First-principles data

compound & space group & system & method & theoretical electronic band gap [eV] \\
\hline
TaWMo2 & Cmm2 & (010) surface, 11.4 Å film & LDA & 0.00 \\